Simulation summary

| Compound | System | Theory | Remark | Interatomic distance between bonded O and Si atoms [Å] | Interatomic distance of the O-Hf bond (substrate to adsorbate) [Å] |
|---|---|---|---|---|---|
| bare alpha-quartz SiO$_{2}$ (0001) with a siloxane (Si–O–Si) bridged termination | surface O atom (bonded to Si, and to Hf of the adsorbate; 1.5 Å above the adsorbate-free surface's top heavy atom) beside the adsorbed product of the step Hf(NEtMe)4 → Hf(NEtMe)3* + NEtMe*, coverage 0.70 × 10¹⁴ cm⁻² | r2SCAN+rVV10 | the product may have lower forms | 1.68 | 1.94 |